Calculated properties

Calculations on 3R-NbS₂ with r2SCAN+rVV10 yield an average Bader charge of Nb of 1.74 e and an average Bader charge of S of -0.87 e.
With r2SCAN+rVV10, we obtain for SnSbP (C2/m, No. 12) a cell volume per atom of 25.9 Å3/atom.
With r2SCAN+rVV10, we obtain for C₁₀H₂₁Br₂N₃ (P2₁, No. 4) a 2p-projected electron count per C site in the occupied bands of 2.9, an occupied C 2p band centre relative to the VBM of -5.03 eV, a 1s-projected electron count per H site in the occupied bands of 0.6, an occupied H 1s band centre relative to the VBM of -5.32 eV, a 2p-projected electron count per N site in the occupied bands of 3.2 and an occupied N 2p band centre relative to the VBM of -6.59 eV.
With r2SCAN, we obtain for Ti₅Ta₂Nb₂ (P1̄, No. 2) a Ti 3d partial density of states at the Fermi level per eV per Ti atom of 1.26, a Ta 5d partial density of states at the Fermi level per eV per Ta atom of 0.84 and a Nb 4d partial density of states at the Fermi level per eV per Nb atom of 0.89.